Calculated properties

## In2AgNi2 (P3m1, #156)
DFT (LDA) results
remark: doubtful: it includes the strain energy of another functional's geometry
formation energy: -0.06 eV per atom

## Al2Cu2Ag (P4/mbm, #127)
PET-MAD-S 1.6 (machine-learned potential) results
formation energy: -0.09 eV per atom

## Sn2AlY (P4/mmm, #123), neutral H interstitial defect, 32-atom cell, chemical potentials of the pure elements
MACE-MPA-0 (machine-learned potential) results
formation energy: 0.64 eV

## CdGeO3 perovskite (Pnma), Si substituting for Ge, 1 in 8
r2SCAN+rVV10 results
substitution energy: -2.61 eV

## Sn4AuRb3 (Pmmn, #59), (0 0 1) slab, film 13.1 angstroms in thickness
DFT (PBEsol) results
remark: doubtful
work function: 3.05 eV

## Al2Ga3P2Sb3 (Cm, #8)
DFT (PBEsol) results
computed band gap: 0.52 eV

## Au6PdTi (C2/m, #12), substitutional Zn impurity at the Pd site, site fraction 1/4
DFT (r2SCAN) results
lattice constant a: 8.974 Å
lattice constant b: 4.086 Å
lattice constant c: 8.309 Å
mean distance from the doped site to its 12 nearest neighbours: 2.879 Å
change in volume per atom: -0.096 %

## Ca2CdSbBr3 (P4/mmm)
SCAN results
density of states within about 0.4 eV of the Fermi level: 0.174 states/eV per atom

## AlGaTi4N2 (P-6m2, #187)
PET-OMAD-S (machine-learned potential) results
volume: 12.8 Å³ per atom

## Ru2MoHf3 (P4/mmm, #123), (1 1 0) slab, film 4.5 angstroms in thickness
MACE-MPA-0 (machine-learned potential) results
surface energy: 1.97 J/m²

## Y2Ir3Rh (R-3m), Au substituting for Rh, 1 in 4
DFT (LDA) results
remark: doubtful: it includes the strain energy of another functional's geometry
substitution energy: 0.44 eV

## CuAuBa2 (Fm-3m, #225)
DFT (r2SCAN) results
density of states within about 0.2 eV of the Fermi level: 0.877 states/eV per atom
mean Fermi velocity: 5.004 10⁵ m/s